First-principles data

Q: What does r²SCAN+rVV10 give for NiBi4 (space group P4/nbm, #125)?
A: The shortest Ni–Bi bond length is 2.84 angstrom.